We ran r²SCAN+rVV10 on trigonal tin disulfide (#164) (1T polytype, pulled in tension in the [0001] direction, other stresses relaxed) and found that its length of the most stretched Sn–S bond at 0% tensile strain is 2.572 Å, its length of the most stretched Sn–S bond at 1% tensile strain is 2.572 Å, its length of the most stretched Sn–S bond at 2.5% tensile strain is 2.572 Å, its length of the most stretched Sn–S bond at 5% tensile strain is 2.573 Å, its length of the most stretched Sn–S bond at 7.5% tensile strain is 2.572 Å and its length of the most stretched Sn–S bond at 8.8% tensile strain is 2.573 Å.